DFT results

We ran r2SCAN on Ga<sub>4</sub>Al<sub>3</sub>In<sub>3</sub>P<sub>4</sub>Sb<sub>6</sub> in Cm, No. 8 (under 3 GPa) and found that its volume is 25.8 Å³/atom.